Calculated properties

MnCoBi₃ [Cmmm] by PBEsol -> cell length a 8.799 Å, b-axis lattice constant 13.32 Å, lattice constant c 3.897 Å, density 10.77 g/cc, nearest-neighbor distance averaged over all atoms 2.661 Å, shortest Co nearest-neighbour distance 2.573 Å